Calculations on the reaction O-H* + Ru(chd)(CO)3 → O-Ru(CO)3(chd·H)* (Ru(chd)(CO)3 = tricarbonyl(1,3-cyclohexadiene)ruthenium) at a full inhibitor layer of (dimethylamino)trimethylsilane (bound by SiMe3(NMe2) + H* → SiC3H9* + C2H7N; 2.8 per nm²) on a-SiO2 slab with 4.1 surface OH per nm² (cell footprint 1.45 nm², gas pressure set to 10 Pa) with transition-state theory on HSE06-D3(BJ)//r2SCAN+rVV10 (remark: not checked against measurements; from a constrained structure, not a true saddle; one patch of a glass that a learned potential made; the final products' energy is unknown; the slab has a lower form; with estimated vibrations) yield a log10(r_net / s⁻¹) per site at 150 °C, competing reactions neglected of -53.5, a log10(r_net / s⁻¹) per site at 250 °C, competing reactions neglected of -43.6 and a log10(r_net / s⁻¹) per site at 350 °C, competing reactions neglected of -36.8.